Computed values

## Rb3Te2Se [P3]
PBE0 results
remark: doubtful: it includes the strain energy of another functional's geometry
energy of mixing from RbSe and RbTe in the P-62m structure: 6.609 meV/atom

## rhombohedral intermetallic Au5In5Sn2Bi3 [R3m, no. 160]
PET-OMAD-S (machine-learned potential) results
bulk modulus: 65 GPa

## Y4Au4SiGe3 [Cm]
r2SCAN meta-GGA results
remark: doubtful: the average over energy may be far from the value at the Fermi level itself, and can even change the other way
density of states within about 0.4 eV of the Fermi level: 0.400 states/eV per atom

## tetragonal intermetallic HfIrGa5 [P4/mmm, no. 123]
LAK results
formation energy: -0.44 eV/atom

## Rb3NiO2 [P42/mnm]
GGA-PBEsol results
net magnetic moment: 0.17 μB/atom

## LiHg11Se6Te6 [Cm], close pair
GGA-PBEsol results
interaction energy of the pair (negative for attraction): 0.331 eV

## K2LiAlH6 [Fm-3m], neutral Li vacancy, 40-atom cell, from the pure elements
DFT-LDA results
remark: doubtful: it includes the strain energy of another functional's geometry
formation energy: 2.76 eV

## orthorhombic cesium palladium sulfide Cs2PdS2 [Cmc2_1, no. 36], (110) surface, 10.6 Å thick
HSE06 hybrid DFT results
computed smallest direct gap: 1.276 eV

## tetragonal sodium tantalum nitride NaTaN2 [I-42d, no. 122], neutral Ta interstitial, cell size N_atoms = 32
TASK results
net spin moment of the cell: 1.002 μB
largest spin moment on one atom: 0.269 μB

## tetragonal scandium palladium silicide Sc2PdSi2 [P4/mbm, no. 127], (100) surface, 12.6 Å thick
DFT-LDA results
work function: 3.84 eV

## hexagonal intermetallic Sc3RuRh2Ga3 [P-62m, no. 189]
PET-OMat-S (machine-learned potential) results
bulk modulus: 117 GPa

## tetragonal cesium vanadium oxide Cs2V5O13 [I4mm, no. 107], neutral Ne in an interstitial position, cell size N_atoms = 40
HISS results
computed gap between filled and empty levels: 3.303 eV
net spin moment of the cell: 2 μB
largest spin moment on one atom: 0.748 μB